Simulation summary

A substitutional beryllium impurity at the indium site (site 2 of 2) in bixbyite In2O3 (1/16 substitution) was studied in r²SCAN, where its substitution energy equals 1.74 eV.
Within HSE06, Cd substituting for Pd (next to 7 Ga, 1 Hf and 6 Pd) in HfPd3Ga2 in P-3m1 (1 in 18) is found to have a substitution energy of 1.74 eV.
Within rVV10, Ga2TeS in P63mc is found to have a volume of 27.0 Å³/atom.
A neutral niobium-site vacancy in Cu3NbS3Se in R3m (32 atoms per supercell) was studied in r²SCAN, where its mean outward shift of the defect site's first shell of neighbours equals -0.155 Å and its largest shift of a host atom equals 0.224 Å.
The (11-20) surface of Sc2Ag2C in R-3m (9.7 Å film) was studied in HSE06 (remark: doubtful: it includes the strain energy of another functional's geometry), where its surface energy equals 1.37 J/m2.
Within optB88-vdW, neutral hafnium on the tellurium site (site 4 of 4) in Hf3TiSe4Te4 in P3m1 (36 atoms per supercell) is found to have a density of states within about 0.4 eV of the Fermi level of 0.470 states/eV per atom.
A slab cut parallel to the (110) plane of HfFeRhAl (ca. 9 Å thick) was studied in HSE12 (remark: doubtful), where its work function equals 4.16 eV.
Within rigid-ion Morse (force field), the (11-20) SrZnO2 surface in R-3m (slab thickness = 3.8 Å) is found to have a surface energy of 0.29 J/m2.
A neutral tantalum-site vacancy in Ta2V3W in R-3m (24 atoms per supercell) was studied in r²SCAN+D3(BJ)-ATM, where its density of states within about 0.4 eV of the Fermi level equals 0.931 states/eV per atom.
Se substituting for As (site 3 of 3) in Al6P2As3Sb in P3m1 (1 in 12) was studied in LDA, where its theoretical gap between filled and empty levels equals 0.000 eV.
Pt2BiSe3 in R-3m was studied in LDA, where its density of states within about 0.4 eV of the Fermi level equals 0.448 states/eV per atom.
the (11-20) CoAgCu5 surface in R3m (slab thickness = 5.2 Å) was studied in PBEsol, where its work function equals 4.48 eV.
Within PBEsol, Pd4Mg3Al in Im-3m is found to have a volume of 15.1 Å³/atom.
A substitutional copper impurity at the magnesium site (site 3 of 3) in Mg3Cd2Zn2O7 in Cm (1/9 substitution) was studied in GW (G₀W₀@r²SCAN), where its theoretical widest gap near the Fermi level equals 1.800 eV and its theoretical gap between filled and empty levels equals 1.800 eV.
Ag2Al in P2_1/m was studied in HSE06, where its density of states within about 0.2 eV of the Fermi level equals 0.209 states/eV per atom.
Within PBEsol, Ga3Al2PAs4 in Cm (remark: without LO-TO splitting) is found to have a highest zone-center phonon frequency of 414 cm-1.